Simulation summary

Within r²SCAN, cobalt disilicide (space group No. 225) (fluorite-type structure, in uniaxial strain normal to (110), lateral lattice held) is found to have a distance between the Co-Si neighbours that the load stretches most (at 0% tensile strain) of 2.300 Å, a distance between the Co-Si neighbours that the load stretches most (at 1.2% tensile strain) of 2.314 Å, a distance between the Co-Si neighbours that the load stretches most (at 3% tensile strain) of 2.334 Å, a distance between the Co-Si neighbours that the load stretches most (at 6% tensile strain) of 2.372 Å, a distance between the Co-Si neighbours that the load stretches most (at 9% tensile strain) of 2.413 Å and a distance between the Co-Si neighbours that the load stretches most (at 12% tensile strain) of 2.455 Å.